Simulation summary

Ca3Lu4O9 (R3, No. 146) by DFT-r2SCAN => unit cell dimension a 5.705 Å, c-axis lattice parameter 24.49 Å
PbCd3Se3Te (Pmm2, No. 25), tellurium-site iodine, 1/4 substitution by DFT-r2SCAN => unit cell dimension a 4.526 Å, unit-cell parameter b 9.178 Å, c-axis lattice parameter 6.469 Å, average bond length at the dopant site (4 nearest neighbors) 3.098 Å, atomic volume change ΔΩ/Ω_0 1.804 %
Ga2Te5 (I4/m, No. 87), tellurium-site cobalt (4-fold site), 1/20 substitution by DFT-r2SCAN => unit cell dimension a 8.068 Å, c-axis lattice parameter 6.914 Å, average bond length at the dopant site (4 nearest neighbors) 2.636 Å, atomic volume change ΔΩ/Ω_0 -2.088 %
ordered HfSe1.75Te0.25 (P3m1, No. 156) by r²SCAN+D3(BJ) => unit cell dimension a 3.767 Å, c-axis lattice parameter 25.13 Å
BaSi2 (P4332), Sr substituting for Ba, 1 in 16 by DFT-r2SCAN => unit cell dimension a 6.725 Å, average bond length at the dopant site (8 nearest neighbors) 3.355 Å, atomic volume change ΔΩ/Ω_0 -0.533 %
Ga7Te10 (R32, No. 155), gallium-site mercury (site 1 of 3), 1/14 substitution by DFT-r2SCAN => unit cell dimension a 14.62 Å, c-axis lattice parameter 18.21 Å, average bond length at the dopant site (4 nearest neighbors) 2.804 Å, atomic volume change ΔΩ/Ω_0 1.413 %
NiSe (P6_3/m, No. 176) by DFT-r2SCAN => unit cell dimension a 8.824 Å, c-axis lattice parameter 3.768 Å, calculated density 5.397 g/cm3, mean NN distance 2.270 Å, shortest interatomic distance d_min 2.270 Å [experiment: NiSe (mäkinenite (γ), R3m): density = 7.22 g/cm³ (calculated from X-ray cell)]
rutile SnO2 (P4_2/mnm, No. 136), tin-site copper, 1/8 substitution by DFT-r2SCAN => unit cell dimension a 4.733 Å, c-axis lattice parameter 3.166 Å, average bond length at the dopant site (6 nearest neighbors) 1.975 Å, atomic volume change ΔΩ/Ω_0 -2.218 %
ordered In0.5Ga0.5P (R3m, No. 160) by DFT-r2SCAN => unit cell dimension a 4.014 Å, c-axis lattice parameter 79.05 Å
Zr5ZnSn3 (P6_3/mcm, No. 193), tin-site indium, 1/12 substitution by DFT-r2SCAN => unit cell dimension a 8.673 Å, c-axis lattice parameter 5.900 Å, average bond length at the dopant site (9 nearest neighbors) 3.072 Å, atomic volume change ΔΩ/Ω_0 0.153 %
velikite (Cu2HgSnS4), mercury-site cadmium, 1/4 substitution by DFT-r2SCAN => unit cell dimension a 5.590 Å, c-axis lattice parameter 10.91 Å, average bond length at the dopant site (4 nearest neighbors) 2.549 Å, atomic volume change ΔΩ/Ω_0 -0.152 %
InWO4F (C2/m) by DFT-HSE06 => unit cell dimension a 9.277 Å, unit-cell parameter b 7.111 Å, c-axis lattice parameter 8.800 Å